Simulation summary

| Crystal | Space group | Case | Theory | Remark | Formation energy [eV] |
|---|---|---|---|---|---|
| cubic Mg₆TiO₈ | Fm3̄m | neutral H at an interstitial site (Hᵢ), 30-atom host supercell, chemical potentials taken from the elemental phases | hybrid DFT (HSE06) | doubtful: it includes the strain energy of another functional's geometry | 1.57 |
| tetragonal Ge₂Si₃ | I4₁ | neutral Li at an interstitial site (Liᵢ), germanium-rich, 40 atoms/cell | DFT-PBEsol | - | 0.13 |
| orthorhombic Ba₃SiCl₂ | Immm | neutral Cl vacancy (V_Cl), 30-atom host supercell, chemical potentials taken from the elemental phases | hybrid DFT (HSE06) | doubtful: it includes the strain energy of another functional's geometry | 4.43 |
| triclinic Ta₃Ti₂VC₆ | P1̄ | neutral H at an interstitial site (Hᵢ), 24-atom host supercell, chemical potentials taken from the elemental phases | DFT (LDA) | doubtful: it includes the strain energy of another functional's geometry | 0.77 |
| CdHg2S2Se | C2 | neutral Hg interstitial, 24-atom cell, from the pure elements | HSE06+D3(BJ) | doubtful: it includes the strain energy of another functional's geometry | 1.71 |
| monoclinic Mg₃Cd₅S₆Se₂ | Cm | neutral Mg interstitial (Mgᵢ), 32-atom host supercell, chemical potentials taken from the elemental phases | DFT (r2SCAN) | - | 1.70 |
| tetragonal BaPd₃Ga₄ | P4/mmm | neutral Ba vacancy (V_Ba), 32-atom host supercell, chemical potentials taken from the elemental phases | DFT (r2SCAN) | - | 3.70 |
| tetragonal RhPt₂Cu₅ | I4/mmm | neutral Rh on the Cu site (Rh_Cu) (next to 6 Cu, 4 Pt and 2 Rh), 32-atom host supercell, chemical potentials taken from the elemental phases | DFT-PBEsol | - | 0.24 |
| Ba2CuGeSi2 | Fmmm | neutral Ge vacancy, 24-atom cell, from the pure elements | hybrid DFT (HSE06) | doubtful: it includes the strain energy of another functional's geometry | 2.39 |
| tetragonal BeInAlSe₄ | I4̄ | neutral Be vacancy (V_Be), 56-atom host supercell, chemical potentials taken from the elemental phases | PET-MAD-S 1.6 (machine-learned potential) | - | 3.32 |
| rhombohedral In₅Sn | R32 | neutral In vacancy (V_In) (next to 9 In and 3 Sn), tin-rich, 24 atoms/cell | hybrid DFT (HSE06) | doubtful: it includes the strain energy of another functional's geometry | 0.27 |
| orthorhombic HfZr₂N | Cmc2₁ | neutral Hf vacancy (V_Hf), 32-atom host supercell, chemical potentials taken from the elemental phases | MACE-MPA-0 (machine-learned potential) | - | 3.21 |
| tetragonal La₂Au₄Ga₃Si | P4̄m2 | neutral La on the Ga site (La_Ga) (4-fold site), 30-atom host supercell, chemical potentials taken from the elemental phases | PET-MAD-S 1.6 (machine-learned potential) | - | 1.44 |
| monoclinic Hf₆CuZn₅ | C2/m | neutral Hf vacancy (V_Hf) (next to 1 Cu and 7 Zn), 24-atom host supercell, chemical potentials taken from the elemental phases | r²SCAN+SOC | doubtful: it includes the strain energy of another functional's geometry | 1.88 |
| triclinic Cs₂GeSe₄ | P1̄ | neutral Se on the Ge site (Se_Ge), 28-atom host supercell, chemical potentials taken from the elemental phases | DFT (r2SCAN) | - | 2.14 |
| orthorhombic Hf₃TiN₂ | Amm2 | neutral Hf vacancy (V_Hf) (site 1 of 2), 24-atom host supercell, chemical potentials taken from the elemental phases | DFT (LDA) | doubtful: it includes the strain energy of another functional's geometry | 4.22 |
| YNbSn | P4/nmm | neutral Sn vacancy, 24-atom cell, from the pure elements | hybrid DFT (HSE06) | doubtful: it includes the strain energy of another functional's geometry | 4.03 |
| Ca2Pt3AlGe4 | P-4m2 | neutral Ca vacancy, 30-atom cell, from the pure elements | PET-MAD-S 1.6 (machine-learned potential) | - | 3.52 |
| Y9In3O2 | P-3m1 | neutral Y vacancy (14-fold site), 28-atom cell, from the pure elements | vdW-DF-cx | doubtful: it includes the strain energy of another functional's geometry | 1.68 |
| tetragonal CrPd₆In | P4/mmm | neutral Pd on the In site (Pd_In), 32-atom host supercell, chemical potentials taken from the elemental phases | DFT (LDA) | doubtful: it includes the strain energy of another functional's geometry | 1.79 |
| Ti2PdSi2 | P4/mbm | neutral Si-on-Pd antisite, 30-atom cell, from the pure elements | PET-OMat-S (machine-learned potential) | - | 1.81 |
| tetragonal NbW₂MoCo₈ | P4̄m2 | neutral Co vacancy (V_Co) (site 2 of 2), 24-atom host supercell, chemical potentials taken from the elemental phases | DFT (r2SCAN) | - | 1.80 |
| tetragonal NbW₃Si₈ | P4/mmm | neutral W vacancy (V_W) (site 2 of 2), 48-atom host supercell, chemical potentials taken from the elemental phases | MS-B86bl | doubtful: it includes the strain energy of another functional's geometry | 3.74 |
| tetragonal La₂Pd₄Ge₃As | P4mm | neutral La vacancy (V_La) (next to 8 Ge and 8 Pd), 30-atom host supercell, chemical potentials taken from the elemental phases | hybrid DFT (HSE06) | doubtful: it includes the strain energy of another functional's geometry | 5.11 |
| tetragonal Hf₄ZrC₅ | I4/mmm | neutral Hf vacancy (V_Hf) (site 2 of 2), 50-atom host supercell, chemical potentials taken from the elemental phases | DFT (r2SCAN) | - | 9.72 |
| tetragonal Hf₂ZrGeO₈ | I4̄2m | neutral F at an interstitial site (Fᵢ), 24-atom host supercell, chemical potentials taken from the elemental phases | SevenNet-l3i5+D3(BJ) (machine-learned potential) | - | 0.76 |
| tetragonal CoPd₉Cu₂ | P4/mmm | neutral H at an interstitial site (Hᵢ), 48-atom host supercell, chemical potentials taken from the elemental phases | DFT (r2SCAN) | not the ground state; doubtful: the cells may be in different spin or electronic states, so their differences needn't come from the stated change | -0.22 |
| monoclinic Zr₅Ti₃N₈ | P2/m | neutral H at an interstitial site (Hᵢ), 32-atom host supercell, chemical potentials taken from the elemental phases | r²SCAN+D3(BJ)-ATM | - | 1.55 |
| orthorhombic NbTi₅Si₆ | Immm | neutral Ti vacancy (V_Ti) (site 2 of 3), 24-atom host supercell, chemical potentials taken from the elemental phases | DFT (r2SCAN) | - | 1.86 |
| trigonal Sc₂Rh₃Ga | P3̄m1 | neutral Rh vacancy (V_Rh) (next to 3 Ga and 5 Sc), 36-atom host supercell, chemical potentials taken from the elemental phases | DFT (r2SCAN) | - | 1.93 |
| silicon monosulfide (SiS) | - | neutral S vacancy (V_S) in a sheet, silicon-rich, 48 atoms/cell | MACE-MPA-0 (machine-learned potential) | - | 0.96 |
| tetragonal RhPd₂In₄ | I4/mmm | neutral Pd on the Rh site (Pd_Rh), 28-atom host supercell, chemical potentials taken from the elemental phases | DFT-PBEsol | - | -0.19 |